First-principles data

According to r2SCAN with HSE06 band edges, a Cl atom occupying an O lattice site in Mg2Ti3O8 (space group P63mc) (growth environment most conducive to this defect, lattice site 6c (0.16, 0.84, 0.27)) (remark: further charges may be stable) has a ΔEf(q = +1) with the Fermi energy at the VBM of -2.64 eV and a ΔEf(q = 0) with the Fermi energy at the VBM of 0.95 eV.